Calculated properties

Within DFT-r2SCAN, non-crystalline S-P-Se (15 at.% P and 13 at.% Se, balance S) (remark: a learned potential made the glass) is found to have a static relative permittivity of 6.33. non-crystalline HfLaON (22.3 at.% Hf, 14.3 at.% La, 58.4 at.% O and 5.1 at.% N) was studied in r²SCAN with HSE06's shift (remark: a learned potential made the glass), where its calculated optical band gap (Tauc) equals 4.36 eV and its refractive index at a wavelength of 633 nm equals 2.112. non-crystalline Se-S-Ge (33 at.% S and 26 at.% Ge, balance Se) was studied in r²SCAN with HSE06's shift (remark: a learned potential made the glass), where its refractive index at a wavelength of 1550 nm equals 2.275. Within a learned potential, non-crystalline S-As-Si-Ge (27 at.% As, 20 at.% Si and 7 at.% Ge, balance S) is found to have a volumetric mass density of 2.593 g/cm^3, an atomic density (N) of 34.19 atoms/nm³ and a mean coordination number of 2.799.